Computed values

crystal	case	theory	remark	calculated mean energy of the minority-spin Ge s level in the gap (above the valence band edge) [eV]	calculated bottom of the minority-spin Ge s level in the gap (above the valence band edge) [eV]	calculated top of the minority-spin Ge s level in the gap (above the valence band edge) [eV]	filling of the minority-spin Ge s level in the gap [%]	share on Ge of the minority-spin Ge s level in the gap [%]
1.4×10²¹ cm⁻³ Ge-doped InAlP<sub>2</sub> (P-4m2 host, Al-site dopant fraction 12.5%)	ordered alloy phase, periodic dopants in the neutral charge state, undoped r2SCAN lattice vectors, spin-orbit effects omitted	LAK on r2SCAN geometries	not checked against measurements	2.24	2.00	2.36	1	28